Calculated properties

With PBEsol+D3(BJ), we obtain for InGeS3 in C2/m, #12 (remark: doubtful) a hole conductivity effective mass (directional harmonic mean) of 0.786 m0.
Calculations on BaBi2O4 in Fd-3m, #227 (fixed BaLu2O4 cell) with DFT (PBEsol) yield a hole conductivity effective mass (directional harmonic mean) of 1.597 m0.